First-principles data

formula, symmetry, theory, calculated density [g/cc], average distance from each atom to its closest neighbor [angstrom], a [angstrom], average distance between Te and its 4 nearest neighbours [angstrom], average distance between Se and its 4 nearest neighbours [angstrom]
ordered HgTe0.75Se0.25, P-43m, GGA-PBE, 7.450, 2.797, 6.556, 2.868, 2.754